Calculated properties

When CoRh2Pt in P4/mmm, tetragonal is calculated with r²SCAN, the bulk modulus B is 248 GPa.
When LiSmSn2 in Cmcm, orthorhombic is calculated with r²SCAN, the average imaginary part of the interband relative permittivity (800–2500 nm) is 32.
When Ti5NbC3 in C2/m is calculated with r²SCAN, the product of resistivity and electron mean free path along the least favourable axis is 19.1 ×10⁻¹⁶ Ω m².
We ran r2SCAN + SOC on La2YScO6 in P21/c, monoclinic and found that its r2SCAN-calculated gap including spin-orbit effects is 4.72 eV.
When ThPS in P4/nmm, tetragonal is calculated with r²SCAN, the avg. Bader charge (Th) is 2.14 e, the avg. Bader charge (P) is -0.84 e and the avg. Bader charge (S) is -1.30 e.
When trifluorophenylboronic acid in P21/c, monoclinic is calculated with r2SCAN+rVV10, the n(C 2p) per atom summed over filled states is 2.6, the centroid of the occupied C 2p PDOS (E_VBM = 0) is -4.68 eV, the n(H 1s) per atom summed over filled states is 0.5, the centroid of the occupied H 1s PDOS (E_VBM = 0) is -6.31 eV, the n(B 2p) per atom summed over filled states is 1.3 and the centroid of the occupied B 2p PDOS (E_VBM = 0) is -5.00 eV.
When DyMgPd in P-62m, hexagonal is calculated with r²SCAN, the n(Dy 5d) per atom summed over filled states is 2.2, the DOS-weighted average of E − E_F over occupied Dy 5d states is -2.11 eV, the n(Pd 4d) per atom summed over filled states is 9.4 and the DOS-weighted average of E − E_F over occupied Pd 4d states is -3.51 eV.
When Sr2Zn3F10 in C2/m, monoclinic is calculated with r²SCAN, the mean atoms-in-molecules (AIM) basin volume for Sr is 16.9 Å^3, the mean atoms-in-molecules (AIM) basin volume for Zn is 8.3 Å^3 and the mean atoms-in-molecules (AIM) basin volume for F is 13.0 Å^3.
When Au2VBr6 in C2/c, monoclinic is calculated with r2SCAN+U+rVV10, the first-neighbor distance r(V–Br) is 2.36 Å and the first-neighbor distance r(Au–Br) is 2.44 Å.
When Ba3CeTh2N6 in C2/m is calculated with HSE, the computed smallest direct gap is 1.04 eV, the computed band gap with SOC is 0.81 eV and the computed E_g^dir (with SOC) is 0.81 eV.
When CsCaTiCl6 in C2, monoclinic is calculated with r2SCAN+U+rVV10, the energy above the ground-state hull is 51 meV/atom and the density ρ is 2.41 g/cm3.
We ran r²SCAN on W4Mo in I4/m and found that its C11 is 523 GPa, its C12 is 216 GPa, its C13 is 195 GPa, its C33 is 543 GPa, its C44 is 141 GPa and its C66 is 162 GPa.
When Lu5Ge3 in P63/mcm, hexagonal is calculated with r²SCAN, the PDOS(E_F) of lutetium 5d orbitals per eV per atom of Lu is 0.60, the PDOS(E_F) of lutetium 4f orbitals per eV per atom of Lu is 0.002, the PDOS(E_F) of germanium 4s orbitals per eV per atom of Ge is 0.007 and the PDOS(E_F) of germanium 4p orbitals per eV per atom of Ge is 0.069.
We ran r2SCAN+rVV10 on RaAu2F12 in P-4m2, tetragonal and found that its hole eff. mass (ab plane) is 3.2 mₑ and its m_h* along c is 7.1 mₑ.
We ran r2SCAN+rVV10 on Rb3InPu3S8 in R-3m, rhombohedral and found that its avg. Bader charge (Rb) is 0.82 e, its avg. Bader charge (In) is 1.44 e, its avg. Bader charge (Pu) is 1.90 e and its avg. Bader charge (S) is -1.20 e.
We ran r²SCAN on PrP2 in P21/c and found that its shear modulus is 50.2 GPa, its elastic modulus is 124 GPa, its transverse contraction ratio is 0.24, its density ρ is 5.05 g/cm3, its B is 79.2 GPa and its universal anisotropy index A^U is 0.15.
We ran r2SCAN+rVV10 on Ba2GdGaS5 in P-1, triclinic and found that its formation energy from the elements is -2.1 eV atom⁻¹.
We ran r²SCAN on ScTiTa2C4 in P2/m, monoclinic and found that its Fermi-level density of states g(E_F) in the presence of SOC is 0.20 per eV per atom and its cohesion energy calculated with SO coupling is 7.63 eV atom⁻¹.
We ran r2SCAN+rVV10 on TlGa5I6 in C2/m, monoclinic and found that its n(Tl 6s) per atom summed over filled states is 2.0, its centroid of the occupied Tl 6s PDOS (E_VBM = 0) is -4.87 eV, its n(Tl 6p) per atom summed over filled states is 1.0, its n(Ga 4s) per atom summed over filled states is 1.9, its centroid of the occupied Ga 4s PDOS (E_VBM = 0) is -4.02 eV and its n(Ga 4p) per atom summed over filled states is 1.1.
When CsAuBr2Cl in I4/mmm, tetragonal is calculated with HSE, the computed E_g is 0.8 eV.
We ran r²SCAN on caesium metaphosphate in Pnma, orthorhombic and found that its energy above the ground-state hull is 13 meV/atom, its cohesive energy E_c is 4.96 eV atom⁻¹ and its density ρ is 3.55 g/cm3.
When Y2Ni4Ge3Si in P-4m2, tetragonal is calculated with r²SCAN, the plasma frequency ω_p is 4.76 eV, the r.m.s. Fermi speed is 5.07 ×10⁵ m/s, the ρ_0 × λ is 11.5 ×10⁻¹⁶ Ω m², the min. plasma freq. is 3.83 eV, the maximum Drude plasma frequency is 5.16 eV and the ρλ product along the best axis is 9.69 ×10⁻¹⁶ Ω m².
When C2H12N6O6S2Zn in Fdd2, orthorhombic is calculated with r2SCAN+rVV10, the energy above the ground-state hull is 83 meV/atom, the cohesive energy E_c is 4.05 eV atom⁻¹ and the density ρ is 1.91 g/cm3.
We ran r2SCAN+rVV10 shifted to the HSE06 gap on C6H16F2N2O6SU in P-1, triclinic and found that its energy at which direct absorption first reaches 1 per micrometre is 4.59 eV, its computed excess of the optical onset over the energy gap is 0.09 eV, its energy at which direct absorption first reaches 10 per micrometre is 4.79 eV, its direct optical absorption coefficient α at λ = 589 nm is 0.00 per μm and its ideal solar cell efficiency η (thickness L = 0.5 μm, direct absorption) is 0.0 %.
When Hg3MnTe4 in P-43m, cubic is calculated with r2SCAN+rVV10, the n(Te 5p) per atom summed over filled states is 4.9 and the centroid of the occupied Te 5p PDOS (E_VBM = 0) is -2.37 eV.
We ran r²SCAN on RhSi3As2 in P1, triclinic and found that its avg. Bader charge (Rh) is -0.78 e, its avg. Bader charge (Si) is 0.90 e and its avg. Bader charge (As) is -0.96 e.
When Sc2AgSn in P4/mmm, tetragonal is calculated with r²SCAN, the mean atoms-in-molecules (AIM) basin volume for Sc is 13.0 Å^3, the mean atoms-in-molecules (AIM) basin volume for Ag is 26.9 Å^3 and the mean atoms-in-molecules (AIM) basin volume for Sn is 32.1 Å^3.
When Zr6SnBi in Pm-3, cubic is calculated with r²SCAN, the unscreened intraband plasma energy is 3.73 eV, the lowest plasmon energy ħω_pl is 17.03 eV, the −ε_1/ε_2 at 633 nm is 0.18, the α_s (opaque sample) is 40 %, the light transmittance τ_v of a 10 nm layer is 29 % and the average imaginary part of the interband relative permittivity (800–2500 nm) is 40.
When HfTa5Mo4 in P4/mmm, tetragonal is calculated with r²SCAN, the first-neighbor distance r(Ta–Mo) is 2.73 Å and the first-neighbor distance r(Hf–Ta) is 3.00 Å.
We ran r2SCAN+rVV10 on C20H17ClN2O4 in P1, triclinic and found that its E(VB) − E(VB−1) is 0.01 eV.
We ran r2SCAN+U on MgMnP2O7 in P-1, triclinic and found that its C44 is 47.2 GPa, its C55 is 81.1 GPa, its C66 is 74.4 GPa, its C14 is 1.3 GPa, its C15 is 6.5 GPa and its C16 is -3.4 GPa.
We ran r²SCAN on ZrPd14In in P4/mmm, tetragonal and found that its average imaginary part of the interband relative permittivity (800–2500 nm) is 48.